* gaseous MgC20H36N4P2, the monomer of Mg2(C10H18N2P)4 (C10H18N2P has SMILES CC(C)(C)c1n[n-]c(C(C)(C)C)p1), derived from the crystal (space group P21/c, 2 formula units per primitive cell), ordered approximation to a disordered crystal: rev-vdW-DF2 electric dipole moment 0.03 D